DFT (r2SCAN) predicts that monoclinic Ti6GaC5Sb (#11) (face: (1 1 -4)) has an area fraction of {11−4} facets in the Wulff shape of 38 %.

DFT (r2SCAN) gives trigonal RbKHf6Ti9C12O6 (#149) (face: (1 1 -4)) (remark: with most of the surface rearranged) an area fraction of {11−4} facets in the Wulff shape of 38 %.

DFT (r2SCAN) gives trigonal Rb2Hf6Ti9C12O6 (#162) (face: (1 1 -4)) an area fraction of {11−4} facets in the Wulff shape of 31 %.